DFT results

Calculations on substitutional titanium on the magnesium site next to a hydrogen interstitial in rock salt magnesium oxide (charge +1, atom: Ti with 1 H at 1.56 Å and 6 O at 2.08 to 2.10 Å, part of the defect) with HSE06 ΔSCF on r²SCAN geometries (remark: such values missed their lab check, which had only other elements) yield a Ti 2p core-level binding energy shift relative to substitutional Ti on the Mg site in charge state +2 of -2.35 eV.

With PBEsol ΔSCF on r²SCAN geometries, we obtain for a Ti atom (bonded to 2 C at 2.12 to 2.17 Å, 1 O at 2.13 Å and 2 Al at 2.78 to 2.92 Å; bonded to the added C; in the electrode's outer plane) at interstitial C (0.5 Å outside the electrode's outer plane) in a stack of Ti3AlC(001)/m-HfO2(001)/Ti3AlC(001) MIM structure (remark: atoms' shifts narrowly missed their lab check; one small model of the interface; the stack's own moments are left out) a Ti 2p binding energy shift with respect to the same atom without the defect of 0.02 eV, an initial-state contribution to the Ti 2p core-level shift relative to the same atom without the defect of -0.10 eV and a core-hole screening contribution to the Ti 2p shift with respect to the same atom in the absence of the defect of 0.12 eV.

With HSE06 ΔSCF on r²SCAN geometries, we obtain for substitutional nickel on the titanium site in anatase (titanium dioxide) (charge 0, atom: Ti with 6 O at 1.91 to 2.01 Å, 3.0 Å from the defect) (remark: such values missed their lab check, which had only other elements; metastable, as the same atoms form a lower defect) a change in titanium 2p binding energy from its perfect-crystal value of -0.06 eV.

With r²SCAN ΔSCF, we obtain for a Ti atom (bonded to 1 C at 2.09 Å and 5 N at 2.10 to 2.17 Å; bonded to the added C; 2.3 Å into the electrode from the electrode's outer plane that the polarization points towards) at C on N's site (1.1 Å into the electrode from the electrode's outer plane that the polarization points towards) in a stack of TiN(111)/o-Hf0.5Zr0.5O2/TiN(111) capacitor with 5.6 excess O atoms/nm² (remark: atoms' shifts narrowly missed their lab check; one small model of the interface; the oxide has a head-to-head domain wall) a Ti 2p binding energy shift with respect to the same atom without the defect of -0.09 eV.

With LAK ΔSCF on r²SCAN geometries, we obtain for a Ti atom (bonded to 6 N at 2.05 to 2.13 Å; 3.1 Å from the defect's centre; 2.1 Å into the electrode from the electrode's outer plane against the amorphous HfO2) at interstitial H (1.0 Å outside the electrode's outer plane against the amorphous HfO2) in a stack of MIM capacitor with TiN(001) electrodes, amorphous HfO2 and amorphous SiO2 dielectrics and 1.7 added O per nm² (remark: atoms' shifts narrowly missed their lab check; one small model of the interface; the stack has a lower, rebuilt form) a Ti 2p binding energy shift with respect to the same atom without the defect of 0.06 eV.

Calculations on a Ti atom (bonded to 5 N at 2.00 to 2.13 Å and 1 F at 2.17 Å; bonded to the added F; 4.1 Å into the electrode from the electrode's other outer plane) at interstitial F (2.3 Å into the electrode from the electrode's outer plane) in a stack of sandwich of non-crystalline HfO2 between TiN(001) slabs (oxygen content raised by 5.2 atoms per nm²) with r²SCAN ΔSCF (remark: atoms' shifts narrowly missed their lab check; one small model of the interface; the stack has a lower, rebuilt form; includes a wider rearrangement of the stack; atoms move off their sites; a lower structure may be missing) yield a Ti 2p binding energy shift with respect to the same atom without the defect of -0.09 eV.

With PBEsol ΔSCF on r²SCAN geometries, we obtain for C on O's site next to Ti on Zr's site in monoclinic ZrO2 in P21/c (charge +2, on the O site with 3 Zr at 2.05 to 2.16 Å, atom: Ti with 6 O at 1.95 to 2.34 Å and 1 C at 1.98 Å, part of the defect) (remark: such values missed their lab check, which had only other elements) a Ti 2p core-level binding energy shift relative to substitutional Ti on the Zr site in charge state 0 of -0.93 eV.

With r²SCAN ΔSCF, we obtain for substitutional titanium on the tungsten site in 2H-tungsten disulfide (2H polytype, at the measured lattice, charge 0, atom: Ti with 6 S at 2.40 Å, part of the defect) (remark: such values missed their lab check, which had only other elements; less sure, as charge may have moved towards the hole) a Ti 2p core-level binding energy shift relative to substitutional Ti on the W site in charge state -2 of 0.91 eV and a final-state screening term in ΔEB(Ti 2p) relative to Ti_W(q = -2) of -0.13 eV.